Calculated properties

Calculations on La₄Ge₂I₃ [P-3m1] with r²SCAN yield a product of λ and the phonons' mean square energy in r2SCAN of 45 meV² and a logarithmic mean energy of the phonons that couple in r2SCAN of 11.1 meV. With r²SCAN, we obtain for PrPtSn [P-62m] a product of λ and the phonons' mean square energy in r2SCAN of 26 meV² and a logarithmic mean energy of the phonons that couple in r2SCAN of 10.0 meV.